- Ti2GaAl (Cmmm), -0.75% biaxial strain in the (100) plane: PET-OMat-S (machine-learned potential) energy relative to the unstrained structure 1.131 meV atom⁻¹, ⟨σ_∥⟩ (tension positive) -1.491 GPa
- monoclinic GaAlO3 (Cm, #8), (001) plane strained biaxially by +2%, remaining dimensions unchanged: PET-OMAD-S+D3(BJ) (machine-learned potential) energy relative to the unstrained structure 9.997 meV atom⁻¹, ⟨σ_∥⟩ (tension positive) 7.789 GPa
- tetragonal LiAg3Cl2Br2 (P4mm, #99), [100] axis strained uniaxially by +2%: GFN1-xTB (tight binding) energy relative to the unstrained structure 0.521 meV atom⁻¹, uniaxial normal stress (compression negative) 0.370 GPa
- CdZn4S4Te (R3m), +1% biaxial strain in the (0001) plane: Stillinger-Weber (force field) energy relative to the unstrained structure 2.658 meV atom⁻¹, ⟨σ_∥⟩ (tension positive) 1.842 GPa
- In3AlN4 (Pm), +0.75% biaxial strain in the (100) plane: PET-OMat-S (machine-learned potential) energy relative to the unstrained structure 1.342 meV atom⁻¹, ⟨σ_∥⟩ (tension positive) 1.972 GPa
- cubic Cs2NaAlCl6 (Fm-3m, #225), biaxially strained by -3% in the (001) plane: PBE+D3(BJ) energy relative to the unstrained structure 9.014 meV atom⁻¹, ⟨σ_∥⟩ (tension positive) -1.800 GPa
- 2H-tungsten diselenide, (0001) plane strained biaxially by +2%, remaining dimensions unchanged: PBE+D3(BJ) energy relative to the unstrained structure 10.90 meV atom⁻¹, ⟨σ_∥⟩ (tension positive) 4.411 GPa
- orthorhombic ordered Ba0.5Sr0.5ZrO3 (Imm2, #44), [001] axis strained uniaxially by -1.2%: rigid-ion Morse (force field) energy relative to the unstrained structure 1.508 meV atom⁻¹, uniaxial normal stress (compression negative) -2.766 GPa
- YSc4InN6 (Cm), -4.5% uniaxial strain along [010], other dimensions held: PET-OMAD-S+D3(BJ) (machine-learned potential) energy relative to the unstrained structure 32.91 meV atom⁻¹, uniaxial normal stress (compression negative) -21.95 GPa
- rhombohedral TiCrC2 (R-3m, #166), (11-20) plane strained biaxially by +1.6%, remaining dimensions unchanged: SevenNet-l3i5 (machine-learned potential) energy relative to the unstrained structure 8.129 meV atom⁻¹, ⟨σ_∥⟩ (tension positive) 8.508 GPa
- Hf2ZrMoC4 (C2/m), +4.5% shear strain between [100] and [010]: SevenNet-0 (machine-learned potential) energy relative to the unstrained structure 13.51 meV atom⁻¹, shear stress 8.002 GPa
- monoclinic ordered In0.4Al0.6P0.4As0.6 (Cm, #8), [001] axis strained uniaxially by +0.8%: PBE energy relative to the unstrained structure 0.545 meV atom⁻¹, uniaxial normal stress (compression negative) 0.902 GPa